Calculated properties

With DD-PBE0 on HSE06 geometries, we obtain for a substitutional gold impurity at the silicon site (AuSi) in 4H-SiC (4H polytype, charge -1, spin 1, on the hexagonal site of Si, about Cs symmetry, nucleus: C with 3 Si at 1.82 to 1.85 Å and 1 Au at 2.13 Å, 2.13 Å from the atom with the most spin) (remark: the ground state is unsure) an isotropic HFCC for ¹³C of 14.8 MHz, a ¹³C anisotropic hyperfine parameter b (A∥ = a + 2b) of 13.0 MHz and a N↑ − N↓ in the atom's Voronoi cell of 0.301 electrons.
With r2SCAN on HSE06 geometries, we obtain for S on C's site in C (Fd-3m) (charge +1, spin 1/2, about C3v symmetry, nucleus: C with 4 C at 1.53 to 1.54 Å, 3.82 Å from the atom with the most spin, mean of 3 alike) (remark: in a test radical the isotropic part was over 25% off the all-electron value) an isotropic HFCC for ¹³C of 17.9 MHz and a ¹³C anisotropic hyperfine parameter b (A∥ = a + 2b) of 1.37 MHz.